Simulation summary

formula & space group & case & experimental value & method & remark & calculated energy band gap [eV] \\
\hline
diamond (C) & - & geometry optimized with r2SCAN & band gap = 5.33 eV (diamond, indirect) & DD-r²SCANH & - & 5.6 \\
ordered GaSn0.5Ge0.5S3 & Fdd2 & - & - & r²SCANh & - & 2.1 \\
tetragonal AgInSe2 & - & r2SCAN+rVV10 optimized structure & band gap = 1.25 eV (chalcopyrite) & r²SCAN0 & - & 1.8 \\
CaTe2O5 & P21/c & - & - & r²SCAN0 & - & 5.9 \\
CsSbSe2 & P21/c & r2SCAN+rVV10 optimized structure & - & QSGW & - & 2.8 \\
cubic Rb2SnBr6 & - & r2SCAN+rVV10 optimized structure & - & G₀W₀@HSE06 & - & 3.7 \\
demicheleite-(Cl) (BiSCl) & Pnma & r2SCAN+rVV10 optimized structure & band gap = 1.89 eV (SbSI type) & G₀W₀@HSE06 & - & 3.0 \\
LiLuF4 & I41/a & - & band gap = 10.4 eV (scheelite, single crystal) & optB86b-vdW & - & 7.4 \\
Cd4As2Br3 & Pa-3 & - & - & hybrid DFT (HSE06) & - & 1.8 \\
Pb2MnO4 & P-421c & - & - & HSEsol & - & 2.4 \\
tetragonal perovskite PbTiO3 & - & - & - & DFT-PBEsol & - & 1.7 \\
BaZnP2O7 & P-1 & - & - & PBE0 & - & 7.2 \\
zinc-blende CdTe & F-43m & - & band gap = 1.47 eV (300 K) & hybrid DFT (HSE06) & - & 1.5 \\
monazite-type CePO4 & - & - & - & B3LYP & - & 4.5 \\
Ba2B6O9(OH)4 & P21 & geometry optimized with r2SCAN & - & HISS & - & 8.2 \\
NbS2Cl2 & C2/m & - & band gap = 1.89 eV (single crystal, 298 K, indirect, optical absorption) & PBE0 & it relaxed far from the starting structure & 3.4 \\